DFT results

At the r2SCAN+rVV10 level, a N3≡Ga• dangling bond near the SiO2/Al0.25Ga0.75N polar-face interfaces (0.6 Å into the Al0.25Ga0.75N from interface 1, the metal face, (0001), of Al0.25Ga0.75N against SiO2, total charge 0, reaction: among the atoms of Ga• + H2O, a step that breaks Ga-O and O-H and forms Al-O, Ga-H, Ga-O and Ga-O) (remark: one path at one site in one model; may include a change elsewhere in the stack; the products have a lower arrangement; not checked against measurements) shows a formation energy of the final state from the neutral dangling bond and gas-phase H2O of -0.18 eV.
At the HISS level, a gallium dangling bond back-bonded to three nitrogen atoms near the interface of HfO2 with the (0001) surface of GaN (0.7 Å into the GaN from interface 1, the Ga face, (0001), of GaN against HfO2, total charge 0, reaction: Ga• + H2O → Ga-OH + H) (remark: one path at one site in one model; the end was held apart, and is no minimum; the released atom ends up bonded, not free; not checked against measurements) shows a formation energy of the final state from the neutral dangling bond and gas-phase H2O of 0.43 eV.